Cs2NbSCl5 (I4mm) | G0W0 from r2SCAN | minimum over k of E_c(k) − E_v(k) in r2SCAN-based G0W0 4.11 eV | r2SCAN-based G0W0 direct–fundamental gap difference 0.06 eV
CsF3 (I4/mcm) | r2SCAN with independent particles and HSE06's gap | ε_∞ (IPA) 2.90 | V-number 14.3 | spread of the absorption onset energy E_onset between polarisations 0.68 eV | absorption coefficient at 589 nm 0.00 per μm
Y2Ga2I (P63/mmc) | r2SCAN+rVV10 | average volume per atom 24.4 Å³ per atom
YbPdSn2 (Cmcm) | DFT (r2SCAN) | bulk resistivity at room temperature 21.6 μΩ-cm
Sc3PtO (Pm-3m), NSP calculation | DFT (r2SCAN) | ΔH_f -1.86 eV per atom
Ge2SiO6 (P-31m) | DFT (r2SCAN) | electronic dielectric constant 3.88 | minimum optical vibrational frequency 147 cm-1 | highest Γ-point phonon frequency including LO–TO splitting 840 cm-1 | wavenumber span over which the real part of the dielectric function ε_1 is negative, within 770 to 1250 cm⁻¹ 64 cm-1
TlICl (I4/mmm) | r2SCAN+rVV10 | min ω_opt(Γ) 24 cm-1 | highest Γ-point phonon frequency including LO–TO splitting 191 cm-1
LiInBr2 (I-42d) | DFT (r2SCAN) | average volume per atom 29.7 Å³ per atom
BaIr2AsP (P31) | HSE06 with spin-orbit coupling | HSE06+SOC band gap 0.27 eV | valence-band-edge spin splitting calculated with HSE06 81 meV | conduction-band-edge spin splitting calculated with HSE06 143 meV | valley splitting energy at the top of the valence band with the HSE06 hybrid functional 81 meV | E_g^dir − E_g (HSE06+SOC) 0.10 eV
Ti2Au3Cd2 (I4/mmm) | r2SCAN+rVV10 | average volume per atom 17.7 Å³ per atom
Ba2Pt (R-3m) | isotropic Eliashberg theory in r2SCAN | r2SCAN superconducting transition temperature from isotropic Eliashberg theory 0.0 K
Na2NiO3 (C2/m) | r2SCAN+U | ΔH_f -1.31 eV per atom
InI2F (Cmcm) | r2SCAN+rVV10 | total magnetic moment per atom 0.00 μB/atom
Cs2NaSbF6 (R3m) | hybrid DFT (HSE06) | theoretical direct band gap 4.78 eV
LaIrSn (P-62m) | DFT (r2SCAN) | average volume per atom 23.1 Å³ per atom
CsCuS (Cmcm) | r2SCAN+rVV10 | crystal density 4.14 g/cm3 | energy above the convex hull of competing phases 46 meV atom⁻¹ | cohesive energy (E_coh) 3.51 eV per atom
YbHCl (P4/nmm) | hybrid DFT (HSE06) | theoretical direct band gap 2.63 eV
Mg2CdAs2 (P3m1) | a calculation of effective masses (r2SCAN on HSE06's structure, without spin-orbit coupling) | mean hole effective mass m_h* 0.39 m_0 | electron DOS mass 0.59 m_0 | lightest principal electron mass 0.20 m_0 | effective electron mass m_n* in the direction of largest mass 0.21 m_0 | interband spacing to the next-higher band at the electron band edge 0.96 eV | density of states effective mass of holes m_dh 1.05 m_0
Sc3Zr3CuPb2 (P-62m) | DFT-PBE | average volume per atom 22.5 Å³ per atom
ZnTiN2 (Pna21) | DFT (r2SCAN) | total magnetic moment per atom 0.00 μB/atom
PbSnI4 (P21/m), temperature: 300, doping: 20 | DFT (r2SCAN) | complexity factor (p-type, 10²⁰ carriers/cm³, 300 K) 5.2 | power factor S²σ at optimal hole doping at 300 K for a relaxation time of 10 fs 15.2 μW/(cm K²) | maximum p-type power factor along the best axis at 300 K (τ = 10 fs) 36.1 μW/(cm K²) | p-type power factor anisotropy at 300 K (best-axis peak over worst-axis value at the same doping) 15.0
NaB2P2 (P-3m1) | r2SCAN, for the best-conducting or the mean polarisation | photon energy at which the imaginary part of the interband dielectric function reaches 1 (highest-conductivity polarization or polarization average) 1.25 eV | lowest plasmon excitation energy (polarization-averaged or polarized along the best-conducting direction) 1.08 eV
Sc3As2S (Immm) | DFT (r2SCAN) | total magnetic moment per atom 0.00 μB/atom
CaSiH (R-3m) | r2SCAN+rVV10 | ΔH_f -0.54 eV per atom
LaYF6 (P-6), temperature: 300 | Boltzmann equation in PET-MAD, on a structure that the potential relaxed and DFT didn't | ratio of coherences' conductivity κ_C to total lattice thermal conductivity at 300 K (Boltzmann equation, machine-learned force field) 6 % | relative contribution of four-phonon processes to the scattering of heat-carrying modes at 300 K, from the Boltzmann transport equation with a machine-learned potential 5 %
SrNCl (C2/m) | r2SCAN+rVV10 | average volume per atom 22.6 Å³ per atom
LaAl2C2 (P-3m1) | phonons alone in r2SCAN, at 300 K | mean free path of conduction electrons at 300 K with the r2SCAN meta-GGA 7.0 nm
HfGeTe4 (C2/m) | r2SCAN+rVV10 | ΔH_f -0.45 eV per atom
inverse perovskite Ba3PbO | PBEsol, quasi-harmonic to first order | average linear thermal expansion coefficient from 300 to 1000 K calculated with PBEsol 17.2 10⁻⁶/K | mean linear thermal expansivity at 300 K calculated with the PBEsol functional 17.0 10⁻⁶/K | GGA-PBEsol mean Grüneisen coefficient at 300 K 1.56
Rb2HfSe3 (C2/c) | r2SCAN+rVV10 | theoretical direct band gap 1.90 eV
LaCoBeP2 (I-4m2) | DFT (r2SCAN) | electrical resistivity of a square nanowire 8 nm wide at 300 K (r2SCAN) 55.9 μΩ-cm
Ru3Al2B2 (Cmmm) | DFT (LDA) | TDDFT absorption depth at 30.4 nm 26.2 nm | TDDFT absorption depth at 58.4 nm 7.3 nm | reflectivity at 30.4 nm (TDDFT) 0.95 % | reflectivity at 58.4 nm (TDDFT) 26.3 %